{"compound": "HfZrO4", "space_group": "Pc", "method": "DFT-r2SCAN", "calculated smallest direct gap [eV]": 4.781}
{"compound": "Sr2ZrTiO6", "space_group": "I4/m, no. 87", "system": "uniaxial strain ∥ [001]: +1%", "method": "DFT-PBEsol", "calculated smallest direct gap [eV]": 2.740}
{"compound": "cubic ScN", "measured": "smallest direct gap 2.1 eV (rock-salt)", "method": "r2SCANh", "calculated smallest direct gap [eV]": 1.966}
{"compound": "AlB3N4", "space_group": "P-6m2", "method": "r2SCAN+rVV10", "calculated smallest direct gap [eV]": 4.113}